PBEsol ΔSCF on r2SCAN+rVV10 geometries predicts that a Zn atom (bonded to 4 O of the surface) of the adsorbed product of the step O-H* + O-ZnEt* → (O)2Zn* + C2H6 (earlier: ZnEt2 binds at O-H and loses Et as C2H6) on hydroxylated β-Ga2O3(010), with 5.8 terminal OH and 5.8 bridging OH per nm² (coverage 0.73 per nm²) (remark: not checked against measurements; the product may have lower forms) has a Zn 2p3/2 BE shift referenced to Zn bonded to 2 C in the free diethylzinc molecule of -1.47 eV.
PBEsol ΔSCF on r2SCAN+rVV10 geometries gives a surface Zn atom (bonded to 3 O and 2 F; 1.4 Å below the adsorbate-free surface's top heavy atom) beside intact adsorbed aniline on wurtzite ZnO(10-10) face after fluorination to 11.9 F atoms per nm² (surface coverage 0.75 nm⁻²) (remark: its lab check passed, but had no case like this; the surface is metastable, as it has a lower form; a bond of the surface opens) a Zn 2p3/2 core-level shift with respect to the substrate line of 0.10 eV.